DFT results

Formula; Space group; System; Functional; Remark; Result
HfNb3C2N2; Cm; (010) surface, 7.7 Å film; HSE; -; N(E) within ~0.2 eV of EF 0.308 states/eV per atom
trigonal HfZr2TaN4; P3m1; neutral Ta vacancy defect, simulation box of 32 atoms; r²SCAN; -; "mean outward NN displacement Δr around the defect 0.107 Å; maximum host-atom displacement Δr_max 0.116 Å"
tetragonal PtNi3Al4; I4/mmm; -; HSEsol; -; N(E) within ~0.4 eV of EF 0.297 states/eV per atom
monoclinic Hg4Zn3Te7; Cm; Cu substitutional on Hg (site 4 of 4), 1 in every 12 substituted; r²SCAN; -; ΔE_sub 0.2 eV
cubic Laves phase LaRh2; -; -; LDA; doubtful: the average over energy may be far from the value at the Fermi level itself, and can even change the other way; N(E) within ~0.4 eV of EF 0.764 states/eV per atom
MgNi6Ge6; P6/mmm; -; HSE; -; calculated energy band gap 0.0 eV
monoclinic MnAu8Cu2(110) surface; C2/m; film 7.7 angstroms in thickness; HSE; -; "N(E) within ~0.2 eV of EF 0.263 states/eV per atom; degree of spin polarisation around EF -3.09 %"
tetragonal SrPdSi3; I4mm; Sn substitutional on Si (5-fold site), 1 in every 27 substituted; GGA-PBEsol; -; ΔE_sub 0.3 eV
α-Sn; Fd-3m; Fe substitutional, dopant: Fe, 6.25%; GGA-PBEsol; doubtful; degree of spin polarisation around EF -30.83 %
LaCrAs2; -; (11-20) film, ~8 Å thick, indexed on the ordered crystal's axes; LDA; -; "N(E) within ~0.2 eV of EF 0.503 states/eV per atom; degree of spin polarisation around EF 23.93 %; maximum local spin moment 3.350 Bohr magnetons"
tetragonal Mg3RhAg2; P4/mmm; -; PET-MAD-S 1.6 (machine-learned potential); without LO-TO splitting; highest Γ-point phonon frequency 323 1/cm
Pb2Ca2SbBiS; I4mm; -; r²SCAN; -; atomic volume 32 A^3/atom
monoclinic Cd4Hg3Se3Te4; Cm; neutral Cd vacancy defect (site 3 of 4), 42-atom supercell, referenced to the pure elements; r²SCAN; doubtful; defect formation energy 3.2 eV
hexagonal W2Cr2CN3; P-6m2; neutral C vacancy defect, 32-atom supercell, referenced to the pure elements; r²SCAN; -; defect formation energy 0.7 eV
orthorhombic V4NiGa(100) surface; Cmmm; film 5.9 angstroms in thickness; r2SCAN+rVV10; -; N(E) within ~0.2 eV of EF 1.024 states/eV per atom
monoclinic ordered AlP0.8As0.2(010) surface; Cm; film 5.8 angstroms in thickness; HSE; -; "average distance from each atom to its closest neighbor 2.347 Å; film thickness (nucleus to nucleus) 4.446 Å; shortest interatomic distance d_min 2.315 Å"